formula, symmetry, case, theory, result
ScAlN2, P-4m2, -1% biaxial strain in the (001) plane, DFT (r2SCAN), lowest q = 0 optical phonon frequency ν_opt (minus sign if imaginary) 273.0 cm-1; isotropic average of the lattice thermal conductivity tensor at room temperature 94.62 W/m-K; lattice thermal conductivity perpendicular to the c axis at room temperature 109.6 W/m-K; lattice contribution to the c-axis thermal conductivity at room temperature 64.74 W/m-K; mean κ_lat of the monoisotopic crystal at room temperature 94.69 W/m-K
LiCa4Ga3N6, Im-3m, -, hybrid DFT (HSE06), lowest q = 0 optical phonon frequency ν_opt (minus sign if imaginary) -147.0 cm-1
Pt3Ag2Cu, P-3m1, "+2% uniaxial strain along [11-20], other dimensions held", DFT (r2SCAN), lowest q = 0 optical phonon frequency ν_opt (minus sign if imaginary) 31.28 cm-1
GaAl3Sb3As, Pmm2, -0.75% biaxial strain in the (100) plane, hybrid DFT (HSE06), lowest q = 0 optical phonon frequency ν_opt (minus sign if imaginary) 64.41 cm-1
GeC, P-6m2, -3% biaxial strain in the (0001) plane, CHGNet 0.3.0 (machine-learned potential), lowest q = 0 optical phonon frequency ν_opt (minus sign if imaginary) 49.56 cm-1
In2AlGaN2Sb2, Pm, -, DFT (r2SCAN), lowest q = 0 optical phonon frequency ν_opt (minus sign if imaginary) 36.23 cm-1
Rb2AsAgCl6, Fm-3m, -, DFT-PBEsol, lowest q = 0 optical phonon frequency ν_opt (minus sign if imaginary) -28.68 cm-1
LiCuS, P63/mmc, -, DFT-PBEsol, lowest q = 0 optical phonon frequency ν_opt (minus sign if imaginary) 32.84 cm-1
Rb2SiH6, Fm-3m, -, DFT (LDA), lowest q = 0 optical phonon frequency ν_opt (minus sign if imaginary) 97.97 cm-1; mean high-frequency relative permittivity 3.314; polarization-averaged long-wavelength refractive index 1.821; birefringence (n_e − n_o) 0.000
KLiMgTe2, I-4m2, -, PET-MAD-S 1.6+D3(BJ) (machine-learned potential), lowest q = 0 optical phonon frequency ν_opt (minus sign if imaginary) 70.07 cm-1
Mg3ZnSe4, R-3m, -, DFT (r2SCAN), lowest q = 0 optical phonon frequency ν_opt (minus sign if imaginary) 50.86 cm-1
Ga7AlSb8, R3m, -, PET-OMAD-S (machine-learned potential), lowest q = 0 optical phonon frequency ν_opt (minus sign if imaginary) 22.10 cm-1; isotropic average of the lattice thermal conductivity tensor at room temperature 21.97 W/m-K; lattice thermal conductivity perpendicular to the c axis at room temperature 23.27 W/m-K; lattice contribution to the c-axis thermal conductivity at room temperature 19.37 W/m-K; mean κ_lat of the monoisotopic crystal at room temperature 22.38 W/m-K
Mo2AlRh, Cmmm, -, DFT-PBEsol, lowest q = 0 optical phonon frequency ν_opt (minus sign if imaginary) 80.67 cm-1
Ir4N, Pm-3m, -, optB86b-vdW, lowest q = 0 optical phonon frequency ν_opt (minus sign if imaginary) -356.2 cm-1
BaMgZrSe4, P4/nbm, +1.6% biaxial strain in the (001) plane, hybrid DFT (HSE06), lowest q = 0 optical phonon frequency ν_opt (minus sign if imaginary) 36.67 cm-1
Li2ZnThTe4, P2/m, -, CAM-B3LYP, lowest q = 0 optical phonon frequency ν_opt (minus sign if imaginary) -111.3 cm-1
PdSn2, Fm-3m, -, MACE-MPA-0 (machine-learned potential), lowest q = 0 optical phonon frequency ν_opt (minus sign if imaginary) 110.6 cm-1
BaS3, Aea2, +1.2% uniaxial strain along [010], DFT-PBEsol, lowest q = 0 optical phonon frequency ν_opt (minus sign if imaginary) 47.07 cm-1
TiV2, Cmmm, -, DFT-PBEsol, lowest q = 0 optical phonon frequency ν_opt (minus sign if imaginary) 114.8 cm-1
Cu2GaAlS3Se, P1, on the lattice of Cu2InAlS3Se, PET-MAD-S 1.6 (machine-learned potential), lowest q = 0 optical phonon frequency ν_opt (minus sign if imaginary) 69.70 cm-1
LiCu3, Pm-3m, -, HSEsol, lowest q = 0 optical phonon frequency ν_opt (minus sign if imaginary) 168.0 cm-1
BaCaCdP2, Cmc21, -, DFT-PBEsol, lowest q = 0 optical phonon frequency ν_opt (minus sign if imaginary) 65.85 cm-1
InB3Sb2As2, Amm2, -3% biaxial strain in the (001) plane, DFT (r2SCAN), lowest q = 0 optical phonon frequency ν_opt (minus sign if imaginary) 30.16 cm-1
CuAgHgSnSe2Te2, C2, -, DFT (r2SCAN), lowest q = 0 optical phonon frequency ν_opt (minus sign if imaginary) 20.90 cm-1
Li2O, P42/mnm, -, DFT-PBEsol, lowest q = 0 optical phonon frequency ν_opt (minus sign if imaginary) 148.8 cm-1; isotropic average of the lattice thermal conductivity tensor at room temperature 19.08 W/m-K; lattice thermal conductivity perpendicular to the c axis at room temperature 15.47 W/m-K; lattice contribution to the c-axis thermal conductivity at room temperature 26.30 W/m-K; mean κ_lat of the monoisotopic crystal at room temperature 19.68 W/m-K
MgCaO2, R-3m, -0.8% biaxial strain in the (0001) plane, DFT-PBEsol, lowest q = 0 optical phonon frequency ν_opt (minus sign if imaginary) 212.2 cm-1; mean high-frequency relative permittivity 3.681; polarization-averaged long-wavelength refractive index 1.919; birefringence (n_e − n_o) 0.001
In2Ga2AsSb3, Pmm2, -, SevenNet-0 (machine-learned potential), lowest q = 0 optical phonon frequency ν_opt (minus sign if imaginary) 40.22 cm-1
Ca2MgTe3, P-3m1, -, PET-OMAD-S (machine-learned potential), lowest q = 0 optical phonon frequency ν_opt (minus sign if imaginary) 67.08 cm-1; isotropic average of the lattice thermal conductivity tensor at room temperature 4.213 W/m-K; lattice thermal conductivity perpendicular to the c axis at room temperature 4.082 W/m-K; lattice contribution to the c-axis thermal conductivity at room temperature 4.474 W/m-K; mean κ_lat of the monoisotopic crystal at room temperature 4.306 W/m-K
Ag2In2Se3S, Pm, "+2% uniaxial strain along [010], other dimensions held", DFT (r2SCAN), lowest q = 0 optical phonon frequency ν_opt (minus sign if imaginary) 16.71 cm-1
CaZr2TeO8, Cmmm, +1.5% biaxial strain in the (001) plane, hybrid DFT (HSE06), lowest q = 0 optical phonon frequency ν_opt (minus sign if imaginary) 103.2 cm-1
MgBi2O6, P42/mnm, -, BEEF-vdW, lowest q = 0 optical phonon frequency ν_opt (minus sign if imaginary) 65.39 cm-1
Hg5SSe4, I4/mmm, -, hybrid DFT (HSE06), lowest q = 0 optical phonon frequency ν_opt (minus sign if imaginary) 21.96 cm-1